Computed values

We ran HSE06 on r2SCAN geometries on rhombohedral InGaZnO4 (R3m) with Ge substituting for 25% of the Ga (3.1×10²¹ dopants per cm³) (crystalline, separate Ga and Zn layers, periodic dopants (q = 0), undoped r2SCAN cell, w/o SOC) (remark: this method missed its lab check) and found that its optical effective mass along c (undoped host with as many electrons in rigid bands) is 1.05 m_e and its optical effective mass perpendicular to c (undoped host with as many electrons in rigid bands) is 0.532 m_e. When hexagonal WS2 (2H, P63/mmc) with 12.5% Nb occupancy of the W site (2.3×10²¹ Nb atoms/cm³) (bulk layered material, ordered neutral dopants, lattice constants fixed at pristine r2SCAN+rVV10 values, SOC neglected) is calculated with TASK on r2SCAN+rVV10 geometries (remark: the same calculation in HSE06 missed its lab check), the optical effective mass along c (undoped host with as many holes in rigid bands) is 1.17 m_e and the optical effective mass perpendicular to c (undoped host with as many holes in rigid bands) is 0.724 m_e. When Si3Ge (space group P-4m2) with substitutional P occupying 1.56% of the Ge sublattice (1.9×10²⁰ atoms/cm³) (atomically ordered alloy, neutral dopants on a regular lattice, r2SCAN cell of the dopant-free crystal, SOC off) is calculated with LAK on r2SCAN geometries (remark: the same calculation in HSE06 missed its lab check), the optical effective mass along c (undoped host with as many electrons in rigid bands) is 0.315 m_e and the optical effective mass perpendicular to c (undoped host with as many electrons in rigid bands) is 0.557 m_e. When rhombohedral InGaZnO4 (R3m) with Nb substituting for 11.1% of the Ga (1.4×10²¹ dopants per cm³) (crystal with separate Ga and Zn layers, neutral dopants in a periodic supercell, undoped r2SCAN lattice parameters, Cs site symmetry, without SOC) is calculated with TASK on r2SCAN geometries (remark: the same calculation in HSE06 missed its lab check; another form is close in energy, and other methods may prefer it), the optical effective mass along c (undoped host with as many electrons in rigid bands) is 0.557 m_e and the optical effective mass perpendicular to c (undoped host with as many electrons in rigid bands) is 0.444 m_e.